Computed values

| Formula | Symmetry | System | Functional | Remark | Result |
|---|---|---|---|---|---|
| β-Ga2O3:V (C2/m) with [V] = 1.6×10²¹ cm⁻³ (4.17% of the Ga sites) | - | periodic array of neutral dopants, site beside 6 O, at the undoped r2SCAN lattice, site symmetry m, no spin-orbit coupling | TASK on r²SCAN geometries | not checked against measurements | V character at the bottom of the conduction band 0.6 %; exchange splitting of the conduction band minimum (minority minus majority spin) 0.022 eV |
| hafnium silicate | I4_1/amd, No. 141 | P on the Si site neighboring B on the Si site, in its lowest form at each charge | HSE06 | the pair may not be bound; not checked against measurements | Ω_rel for q = -2 with E_F at the valence-band maximum -0.7 Å3; V_rel (q = -2, E_F = CBM) -8.6 Å3; formation energy shift per percent of tensile biaxial (001) strain, q = -2, at E_F = E_V 48 meV/%; strain sensitivity of the defect formation energy under [100] uniaxial tensile stress, signed minimum over orientations (q = -2, Fermi level at VBM) 21 meV/%; max ∂E_form/∂ε for [100] uniaxial stress, tension positive, maximum taken over orientations, charge state q = -2, ε_F = VBM 25 meV/% |
| hydroxylated α-cristobalite SiO2(101) (single silanols, 4.9 OH/nm²) | - | band of the bend of OH bonded to Hf and Si (mixed with the Si-O stretch of O bonded to Hf and Si; one mode per cell) at the reacting site after the step O-HfCl2(OH)* + H2O → O-HfCl(OH)2* + HCl (earlier: HfCl4 binds at O-H and loses Cl as HCl, then H2O replaces the grafted group's Cl with OH, releasing HCl), 1.6 nm² cell | rev-vdW-DF2 | not checked against measurements; the product may have lower forms | IR intensity per cell with the field normal to the surface 270 km/mol |
| α-AlF3(11-20) surface | - | ligand transfer F* + B(CH3)3 → CH3* + BF(CH3)2, which hands CH3 to a top Al atom (originally bonded to 5 F), 1.39 nm² cell | transition-state theory on RPBE//r²SCAN+rVV10 | r2SCAN+rVV10 missed its lab check on barriers | log10 of the reaction rate per free site (s⁻¹) from the gas at 1 Torr and 150 °C -9.8; log10 of the reaction rate per free site (s⁻¹) from the gas at 1 Torr and 250 °C -8.0; log10 of the reaction rate per free site (s⁻¹) from the gas at 1 Torr and 350 °C -6.7 |
| Si3N4/Al0.25Ga0.75N (polar faces) | - | Si atom (bonded to 4 N at 1.74 to 1.91 Å; 4.1 Å from the defect's centre; 2.2 Å into the amorphous Si3N4 from the interface at the metal face (0001) of Al0.25Ga0.75N) at a Ga dangling bond (backed by three N) (charge +1; 1.1 Å into the Al0.25Ga0.75N from the interface at the metal face (0001) of Al0.25Ga0.75N) in a stack | HSE06 ΔSCF | atoms' shifts narrowly missed their lab check; one small model of the interface; the frozen core made Si's shifts 12% too large in test molecules | Si 2p core-level shift relative to the same atom in the defect-free structure 0.33 eV |
| initially bare Mo(100), then modified (added S: 7.6 per nm²) | - | recoil ejection of Mo from the surface, kick along the outward normal to the Mo atom, which has 9 Mo-Mo and 4 Mo-S bonds to the surface and lies 1.25 Å below the highest atom, 0.79 nm² cell at 0 K, one trajectory after a recoil of 8.432 eV | r²SCAN molecular dynamics | - | outward normal displacement of Mo at t = 135.08 fs 3.53 angstrom; outward normal displacement of Mo at t = 177.55 fs 4.04 angstrom; outward normal displacement of Mo at t = 237 fs 4.53 angstrom |
| amorphous multicomponent oxide with In, Ga and Zn cations in a mole ratio of 1:2:1 | - | O atom (bonded to 3 In and 1 Ga at 1.92 to 2.38 Å), defect-free, quenched sample 8 | r²SCAN with semicore states | such values missed their lab check; a learned potential made the glass | ¹⁷O quadrupolar coupling constant C_Q 1.55 MHz |
| wurtzite aluminum nitride | - | Ga on the Al site neighboring B on the Al site, charge +1, spin 1/2, about C1 symmetry, nucleus: Al with 4 N at 1.86 to 1.88 Å, 1.88 Å from the atom with the most spin, the lower in isotropic coupling's size of 2 such | r²SCAN on HSE06 geometries | the sign means little, as η is near 1 | ²⁷Al nuclear quadrupole coupling constant (NQCC) 3.09 MHz |
| a-In-Si-O (In:Si = 5:1) containing an H_i defect | - | 155-atom sample no. 3 | DD-PBE0 | a learned potential made the glass; the activation energy is too high, to judge by measurements on In-Ga-Zn oxides | E_m (long-range, from the deepest site), q = +1 1.49 eV |
| amorphous oxide of In and Ga in the atomic ratio 1:2 | - | O atom (bonded to 1 In and 2 Ga at 1.90 to 2.10 Å), defect-free, quenched sample 4 | LAK on r²SCAN geometries | such values missed their lab check; a learned potential made the glass | ¹⁷O quadrupolar coupling constant C_Q 5.05 MHz |
| amorphous oxide of Ga and Zn in the atomic ratio 1:2 | - | O atom (bonded to 2 Ga and 1 Zn; to 3 Ga and 1 Zn without the defect; 3.45 Å from the defect) at an O vacancy (charge +2; the missing O was bonded to 1 Ga and 2 Zn; nearest metals Zn at 1.9 Å, Ga at 2.2 Å, Zn at 2.6 Å, Ga at 3.2 Å and Ga at 3.9 Å) | r2SCAN | such values missed their lab check; a learned potential made the glass; includes a lasting rearrangement of the glass | ¹⁷O quadrupolar coupling constant C_Q 5.14 MHz; EFG asymmetry parameter η 0.58 |
| polar orthorhombic (Pca21) Hf0.5Zr0.5O2 with Lu on 6.25% of the cation sites and compensating vacancies on 1.56% of the O sites | - | (001) film at -2% biaxial strain, one quasi-random Hf15Zr15Lu2O63 cell, uniform polarization reversal through the tetragonal structure | r2SCAN | not checked against measurements | polarization switching barrier 45.8 meV per formula unit; end-point energy difference of the switching path (final minus initial) at fixed dopant arrangement 12.3 meV per formula unit; spontaneous polarization P_s (half the switched charge along c) 53.7 μC cm⁻² |
| β-Si3N4 (0001) surface with NH2 and NH densities of 6.0 and 6.0 nm⁻², respectively | - | reaction N-H* + VOCl3 → N-VOCl2* + HCl (first ligand exchange), 1.50 nm² cell | r²SCAN+rVV10 | not checked against measurements | E_ads before reaction (negative = bound) -1.04 eV; reaction energy with both reactants and products at infinite separation -0.38 eV; energy change from separated reactants to products still adsorbed on the surface -0.92 eV; energy cost of desorbing the gaseous product from the surface 0.54 eV |
| Ru diffusing along the Rh(111)/TiN(111) CSL interface (Ti termination) | - | matched at 16:13 surface cells, rotated by 13.9°, TiN strained by -0.4% and -0.4% | PBEsol | the same calculation in r2SCAN missed its lab check; an idealized interface; metastable, as the host can rebuild around the defect; not relaxed in its magnetic state | solute segregation energy from the preferred site in bulk rhodium (negative for binding) 0.07 eV |
| MgZn7Se8 | F-43m | Ga on Zn's site, an ordered alloy, on the 24g site with 4 Se neighbours at a mean 2.46 Å | HSE06 | - | r_min(Ga–Se), charge state q = +1 2.42 angstrom; off-centre displacement of the Ga atom at charge +1 0.00 angstrom |
| MgO | Fm-3m | Cu on Mg's site, net spin 2 μB at charge +1 and 1 μB at charge 0 | DD-r²SCAN | such barriers missed their lab check, and real ones can be far lower | classical hole-capture energy barrier from the crossing of the configuration-coordinate curves, initial charge 0 0.20 eV; Marcus barrier height for hole trapping at the defect with charge 0 0.14 eV |